Computed values

[RPBE] W diffusion along the Σ7 (0001) twist grain boundary in hcp Ru (remark: the same calculation in r2SCAN missed its lab check): activation energy for migration of the W–vacancy pair on Ru sites along [3-1-20] = 1.57 eV, activation energy for migration of the W–vacancy pair on Ru sites along [-15-40] = 1.57 eV